Computed values

[ωB97M-V//PBE0-D3(BJ) in PySCF] gas-phase reaction CH3NC(CH3)NCO → CH3NCCH2 + NHCO (remark: not checked against measurements): reaction enthalpy at 298 K = 118.5 kJ mol⁻¹
[r2SCAN-D4//PBE0-D3(BJ)] gas-phase reaction PbEt2 → PbHEt + C2H4 (remark: not checked against measurements): reaction enthalpy at 298 K = 107.6 kJ mol⁻¹
[ωB97M-V//PBE0-D3(BJ)] the gas-phase reaction BH2N(CH3)2 → BH2NCH3 + CH3 (remark: not checked against measurements): reaction enthalpy at 298 K = 372.9 kJ mol⁻¹
[ωB97M-V//ωB97X-D3(BJ)] metathesis reaction Ga(C2H5)3 + Si2H6 → GaH(C2H5)2 + CH3CH2SiH2SiH3 in the gas phase (remark: not checked against measurements): enthalpy of reaction at 298 K = -12.4 kJ mol⁻¹, ΔG_rxn (100 °C, 1 bar) = -22.3 kJ mol⁻¹, ΔG_rxn (200 °C, 1 bar) = -25.2 kJ mol⁻¹, ΔG_rxn (300 °C, 1 bar) = -28.2 kJ mol⁻¹, ΔG_rxn (400 °C, 1 bar) = -31.2 kJ mol⁻¹
[r2SCAN-D4//PBE0-D3(BJ)] gas-phase reaction cyclo[C(CH2CH3)(SiH3)CHCHCHCH] → cyclo[C(SiH3)CHCHCHCH] + C2H5: reaction enthalpy at 298 K = 262.0 kJ mol⁻¹
[ωB97M-V//ωB97X-D3(BJ)] homogeneous gas-phase silylation step MoCl4 + SiHCl3 → Mo(SiCl3)Cl3 + HCl (remark: not checked against measurements): enthalpy of reaction at 298 K = 67.1 kJ mol⁻¹, ΔG_rxn (100 °C, 1 bar) = 74.3 kJ mol⁻¹, ΔG_rxn (200 °C, 1 bar) = 77.2 kJ mol⁻¹, ΔG_rxn (300 °C, 1 bar) = 80.0 kJ mol⁻¹, ΔG_rxn (400 °C, 1 bar) = 83.0 kJ mol⁻¹
[ωB97M-V//ωB97X-D3(BJ)] gas-phase reaction Ni(CH2CHCH2)2 + HCl → Ni(CH2CHCH2)Cl + CH3CHCH2 (remark: this method missed its lab check on transition metals' reaction enthalpies): enthalpy of reaction at 298 K = -24.7 kJ mol⁻¹, ΔG_rxn (100 °C, 1 bar) = -47.2 kJ mol⁻¹, ΔG_rxn (200 °C, 1 bar) = -52.6 kJ mol⁻¹, ΔG_rxn (300 °C, 1 bar) = -57.8 kJ mol⁻¹, ΔG_rxn (400 °C, 1 bar) = -62.8 kJ mol⁻¹
[ωB97M(2)//PBE0-D3(BJ)] gas-phase reaction GaMe2(NiPr2) → GaMe2(NHiPr) + propene (remark: not checked against measurements): reaction enthalpy at 298 K = 64.2 kJ mol⁻¹
[ωB97M-V//PBE0-D3(BJ)] gas-phase reaction HfEt4 + HF → HfEt3F + C2H6: reaction enthalpy at 298 K = -247.1 kJ mol⁻¹, Gibbs energy change on reaction at 298 K and 1 bar = -247 kJ mol⁻¹, Gibbs energy change on reaction at 500 K and 1 bar = -249 kJ mol⁻¹, Gibbs energy change on reaction at 700 K and 1 bar = -250 kJ mol⁻¹
[CCSD(T)//PBE0-D3(BJ)] gas-phase reaction Rh(OAc)3 + H2 → RhH(OAc)2 + AcOH (remark: not checked against measurements): reaction enthalpy at 298 K = 18.0 kJ mol⁻¹
[optB88-vdW//PBE0-D3(BJ)] gas-phase reaction Cu(dmap)2 → Cu(CH3N(CH2)CH2CH(CH3)O) + Hdmap, Hdmap: 1-dimethylamino-2-propanol, dmap: 1-dimethylamino-2-propoxide (remark: not checked against measurements): reaction enthalpy at 298 K = 187.0 kJ mol⁻¹
[CCSD(T)//PBE0-D3(BJ)] gas-phase reaction Al(EtCp)Cl2 → Al(CH3)Cl2 + cyclo[C(CH2)CHCHCHCH] (remark: not checked against measurements): reaction enthalpy at 298 K = 144.0 kJ mol⁻¹
[ωB97M-V//PBE0-D3(BJ)] gas-phase reaction P(iBu)3 → PH(iBu)2 + Me2C=CH2 (remark: not checked against measurements): reaction enthalpy at 298 K = 96.9 kJ mol⁻¹, Gibbs energy change on reaction at 298 K and 1 bar = 41 kJ mol⁻¹, Gibbs energy change on reaction at 500 K and 1 bar = 0.0 kJ mol⁻¹, Gibbs energy change on reaction at 700 K and 1 bar = -41 kJ mol⁻¹
[PBE0-D3(BJ)] gas-phase reaction MoF5 + NH3 → MoF4(NH2) + HF (remark: not checked against measurements): reaction enthalpy at 298 K = -25.1 kJ mol⁻¹, ΔS_rxn at 298 K and 1 bar = -19 J/(mol K)
[ωB97M-V//PBE0-D3(BJ)] the gas-phase reaction MoF4 + NH3 → MoF3(NH2) + HF (remark: not checked against measurements): reaction enthalpy at 298 K = 37.8 kJ mol⁻¹, Gibbs energy change on reaction at 298 K and 1 bar = 34 kJ mol⁻¹, Gibbs energy change on reaction at 500 K and 1 bar = 30 kJ mol⁻¹, Gibbs energy change on reaction at 700 K and 1 bar = 26 kJ mol⁻¹
[optB88-vdW//PBE0-D3(BJ)] the gas-phase reaction C6H6 → cyclo[CCHCHCHCHCH] + H: reaction enthalpy at 298 K = 460.9 kJ mol⁻¹
[r2SCAN-D4//PBE0-D3(BJ)] the gas-phase reaction GeH3(NEt2) → GeH2 + HNEt2 (remark: not checked against measurements): reaction enthalpy at 298 K = 154.1 kJ mol⁻¹
[ωB97M-V//PBE0-D3(BJ)] gas-phase reaction In(Me-amd) + H2O → In(OH) + HMe-amd, Me-amd: N,N'-dimethylacetamidinato (remark: not checked against measurements): reaction enthalpy at 298 K = 14.1 kJ mol⁻¹, Gibbs energy change on reaction at 298 K and 1 bar = 10 kJ mol⁻¹, Gibbs energy change on reaction at 500 K and 1 bar = 6 kJ mol⁻¹, Gibbs energy change on reaction at 700 K and 1 bar = 2 kJ mol⁻¹
[CCSD(T)//ωB97X-D3(BJ)] the gas-phase ligand exchange InF3 + AlI3 → InF2I + AlFI2 (remark: not checked against measurements): enthalpy of reaction at 298 K = -131.1 kJ mol⁻¹
[PBE0-D3(BJ)//ωB97X-D3(BJ)] gas-phase reaction GeH4 + CH3OH → GeH3OCH3 + H2: enthalpy of reaction at 298 K = -6.4 kJ mol⁻¹
[r2SCAN-D4//ωB97X-D3(BJ)] gas-phase addition Nb((CH3)3CN)(N(CH3)2)3 + H2 → NbH((CH3)3CNH)(N(CH3)2)3 (remark: not checked against measurements): enthalpy of reaction at 298 K = 30.8 kJ mol⁻¹
[PBE0-D3(BJ)] gas-phase reaction Cu(dmap)2 → Cu(dmap) + dmap, dmap: 1-dimethylamino-2-propoxide (remark: not checked against measurements): reaction enthalpy at 298 K = 349.0 kJ mol⁻¹, ΔS_rxn (298 K, 1 bar) = 225 J/(mol K)
[ωB97M-V//ωB97X-D3(BJ)] the gas-phase reaction C6H5NH2 + cyclo[NHSiH2NHSiH2] → C6H5NHSiH2NHSiH2NH2, second reactant: a molecular model of a silazane ring of two Si; surface modeled: silicon nitride (remark: not checked against measurements; a structure keeps a stray imaginary mode): enthalpy of reaction at 298 K = -102.4 kJ mol⁻¹, ΔG_rxn (100 °C, 1 bar) = -43.6 kJ mol⁻¹, ΔG_rxn (200 °C, 1 bar) = -26.8 kJ mol⁻¹, ΔG_rxn (300 °C, 1 bar) = -10.1 kJ mol⁻¹, ΔG_rxn (400 °C, 1 bar) = 6.6 kJ mol⁻¹
[CCSD(T)//PBE0-D3(BJ)] gas-phase reaction OsCp2 + NH3 → OsCp(NH2) + CpH (remark: not checked against measurements): reaction enthalpy at 298 K = 294.8 kJ mol⁻¹